Simulation summary

1. CdSbAlS4 (I-4), at 3 GPa: DFT-PBEsol V/N 22.5 Å3/atom
2. rhombohedral BiSb3Te6 (#160), +0.75% biaxial strain in the (0001) plane: PBE+D3(BJ) strain-induced change in total energy 0.769 meV per atom, mean biaxial stress (tension positive) 0.501 GPa
3. orthorhombic CaSe3 (#25): DFT-PBEsol E_f -0.89 eV atom⁻¹
4. Co5AgCu2 (Pm): EAM (force field) lowest zone-center optical phonon frequency (negative if imaginary) 90.95 cm^-1
5. Tl3ClBr2 (P-6m2), +2.4% biaxial strain in the (0001) plane: DFT-PBE a-axis length 4.696 Å, c-axis length 12.03 Å, crystal density 5.845 g/cm3, mean distance to the closest neighbouring atom 3.354 Å, distance from chlorine to the closest atom in its first coordination shell 3.308 Å, longest Cl–neighbour distance in the first coordination sphere 3.308 Å
6. monoclinic Al10P8SbAs (#6): PET-MAD-S 1.6+D3(BJ) (machine-learned potential) V/N 21.2 Å3/atom
7. orthorhombic PtPdSi2 (#26): DFT (LDA) V/N 14.6 Å3/atom
8. tetragonal LaScP (#139): DFT-r2SCAN (remark: doubtful: it includes the strain energy of another functional's geometry) E_f -1.17 eV atom⁻¹